Calculated properties

Formula  Space group  System  Theory  Remark  Surface energy γ [J/m²]
orthorhombic perovskite calcium zirconate  -  (100) surface plane, thickness t = 8.7 Å  rigid-ion Morse (force field)  -  2.06
InGaS₂  Pmn2₁, orthorhombic  (100) surface plane, thickness t = 5.7 Å  PBEsol  -  0.69
B3 aluminum arsenide  -  (110) surface plane, thickness t = 4.0 Å  revPBE+D3(BJ)  -  0.96
HfNbCN  R3m, rhombohedral  (112̄0) surface plane, thickness t = 4.8 Å  PBEsol  doubtful: it includes the strain energy of another functional's geometry  3.37
Na4ZrCO6  C2  (100) surface, 14.0 Å film  LDA  doubtful: it includes the strain energy of another functional's geometry  0.59
Co2NiSi6  Immm  (100) surface, 7.5 Å film  PBE  doubtful: it includes the strain energy of another functional's geometry  1.54
HgZnSe2  P3m1  (11-20) surface, 4.2 Å film  PBE  -  0.10
CoNiGe₂  Pmn2₁, orthorhombic  (010) surface plane, thickness t = 5.3 Å  PBEsol  -  2.34
Ti₅Nb  Cm, monoclinic  (010) surface plane, thickness t = 8.5 Å  PBE  -  1.90
TiMoSi₂  Pmn2₁, orthorhombic  (100) surface plane, thickness t = 5.9 Å  PET-MAD-S 1.6 (machine-learned potential)  -  1.93
CoNi₂Cu  Pmm2, orthorhombic  (110) surface plane, thickness t = 6.0 Å  SevenNet-0 (machine-learned potential)  -  1.65
Al₂NP  R3̄m, rhombohedral  (101̄0) surface plane, thickness t = 4.5 Å  PBEsol  -  1.08
Pd2SnGe  Pmn21  (100) surface, 3.6 Å film  LDA  -  1.23
AuCuAl4  I422  (100) surface, 12.3 Å film  PET-OMAD-S (machine-learned potential)  -  1.23
B₃Al₂As₅  C2, monoclinic  (100) surface plane, thickness t = 8.2 Å  r2SCAN  -  1.53
ScInN₂  R3̄m, rhombohedral  (112̄0) surface plane, thickness t = 6.5 Å  PET-OMat-S (machine-learned potential)  -  1.80
B20 manganese monogermanide  -  (001) surface plane, thickness t = 9.4 Å  PBEsol  -  1.65
wurtzite zinc sulphide  -  (101̄0) surface plane, thickness t = 9.8 Å  r2SCAN  -  0.50
WMo3  C2/m  (100) surface, 8.9 Å film  r2SCAN  -  3.15
zinc-blende HgSe  F-43m  (110) surface, 17.4 Å film  PBEsol  -  0.20
Zr₆CN₅  Cmmm, orthorhombic  (010) surface plane, thickness t = 6.9 Å  PBEsol  -  1.49
Au₃Ag₂  Immm, orthorhombic  (001) surface plane, thickness t = 7.2 Å  PBE  doubtful: it includes the strain energy of another functional's geometry  1.04
Ba₂HfO₄  I4/mmm, tetragonal  (001) surface plane, thickness t = 6.8 Å  PBE  -  0.52
LaNi₂Ge₂  I4/mmm, tetragonal  (100) surface plane, thickness t = 4.2 Å  PBEsol  -  1.39